DFT results

crystal & system & functional & remark & result \\
\hline
Cu2O(100) with 5.6 bridging OH/nm² (model of native copper oxide) & tricarbonyl(trimethylenemethane)ruthenium adsorbed on a full inhibitor layer of bis(dimethylamino)dimethylsilane (bound by SiMe2(NMe2)2 + H* → SiC4H12N* + C2H7N; 1.4 per nm²), surface cell area 1.43 nm² & r²SCAN+rVV10 & - & shortest distance from the molecule's C to the surface's H 2.19 Å; height of the precursor's Ru above the undisturbed layer's top heavy atom 1.1 Å; net Bader charge of the adsorbed molecule -0.01 e \\
methylated amorphous SiO2 as a model for SiOCH, with 2.8 Si–CH3 nm⁻² and 1.4 OH nm⁻² & 1-hexyne adsorbed, surface cell area 1.45 nm² & r²SCAN+rVV10 & one patch of a glass that a learned potential made; the slab may have a lower form & shortest distance from the molecule's C to the surface's H 2.15 Å; net Bader charge of the adsorbed molecule 0.05 e \\